Compound & System & Method & Number of broken back bonds in the cell \\
\hline
initially bare monoclinic HfO2(-111), after replacing 1.5 O per nm² by S & 1.31 nm² cell & r²SCAN+rVV10 & 0.0 \\